Computed values

We ran DFT (r2SCAN) on fcc Cu Σ3(111)[1-10] symmetrical tilt grain boundary with Ge solute (most energetically favourable site, 1 impurity atom per 0.66 nm²) and found that its minimum Ge-Cu distance from the solute is 2.55 Å, its Bader charge on the Ge solute atom is -0.04 e and its site volume of the Ge solute from Voronoi tessellation is 11.7 Å³.